We ran r2SCAN on HSE06 geometries on O on N's site next to a vacancy of B in BN (F-43m) (charge 0, spin 1, about C3v symmetry, nucleus: B with 4 N at 1.51 to 1.58 Å, 1.51 Å from the atom with the most spin, mean of 3 alike) and found that its ¹¹B nuclear quadrupole coupling eQV_zz/h is -0.49 MHz and its Voronoi spin population of the atom is -0.009 electrons.
When Al on Si's site next to B on Si's site in Si2N2O (Cmc21) (charge +1, spin 3/2, about C1 symmetry, nucleus: B with 1 O at 1.43 Å and 3 N at 1.54 to 1.66 Å, part of the defect, 1.59 Å from the atom with the most spin) is calculated with PBEsol on HSE06 geometries (remark: the sign means little, as η is near 1), the ¹¹B nuclear quadrupole coupling eQV_zz/h is -0.62 MHz.